According to rev-vdW-DF2, N2H4* → 2 NH2* on Cl-precovered Mo(110) (5.3 Cl/nm²) (slab cell with a surface area of 1.12 nm²) (remark: this method missed its lab check on clean surfaces' barriers; the layer rearranges into a higher form than its reference, and a lower one may exist; any barrier to entering the layer is left out) has an energy of the activated complex relative to the reactant in the gas phase of -1.19 eV.

According to r2SCAN+rVV10//rev-vdW-DF2, the reaction Ru(cymene)(tmm)* → Ru(cymene)* + tmm* on Ru(0001) precovered with 7.5 O per nm² (1.59 nm² cell, cymene: p-cymene, tmm: trimethylenemethane) (remark: the same calculation in rev-vdW-DF2 missed its lab check on clean surfaces' barriers; any barrier to entering the layer is left out; only an estimate, as no saddle converged) has an energy of the activated complex relative to the reactant in the gas phase of -1.68 eV.